DFT results

With DFT-HSE06, we obtain for a complex of substitutional yttrium on the aluminum site and interstitial hydrogen (Y<sub>Al</sub>–H<sub>i</sub>) in wurtzite aluminum nitride in P6<sub>3</sub>mc (charge 0, spin 1/2, about Cs symmetry, nucleus: H with 2 Al at 2.00 Å, 4 N at 2.04 to 2.28 Å and 1 Y at 2.15 Å, part of the defect and with the most spin) (remark: this charge is never the stable one) an isotropic ¹H HFCC a<sub>iso</sub> of 1083 MHz, a ¹H dipolar hyperfine coupling T (A∥ = a<sub>iso</sub> + 2T) of 2.33 MHz, a Voronoi spin population of the atom of 0.531 electrons, an integrated s spin density inside the atomic PAW sphere of 0.284 electrons and a p-projected spin magnetization within the atom's PAW sphere of 0.002 electrons.
Calculations on a complex of substitutional titanium on the hafnium site and interstitial hydrogen (Ti<sub>Hf</sub>–H<sub>i</sub>) in polar orthorhombic hafnia in Pca2<sub>1</sub> (charge +2, spin 1/2, about C1 symmetry, nucleus: H with 1 O at 0.97 Å, 1 Ti at 2.33 Å and 1 Hf at 2.48 Å, part of the defect, 3.38 Å from the atom with the most spin) with PBEsol on HSE06 geometries (remark: the electron may be partly the host's own) yield an isotropic ¹H HFCC a<sub>iso</sub> of -0.22 MHz, a ¹H dipolar hyperfine coupling T (A∥ = a<sub>iso</sub> + 2T) of 1.53 MHz and a Voronoi spin population of the atom of 0.000 electrons.